DFT results

Within DFT (PBEsol), Fe6CoNi5 (P2/m, no. 10) (at p = 3 GPa) is found to have a density of states within about 0.4 eV of the Fermi energy of 0.964 states/eV per atom, a spin polarisation near the Fermi level of -17.64 % and a largest local magnetic moment (spin contribution) of 2.506 μB.

CuAl8 (I4/mmm, no. 139) (+1% isotropic strain within the (001) plane) was studied in r2SCAN+rVV10, where its density of states within about 0.2 eV of the Fermi energy equals 0.309 states/eV per atom, its total energy per atom referenced to zero strain equals 2.092 meV/atom and its mean in-plane stress (negative in compression) equals 2.125 GPa.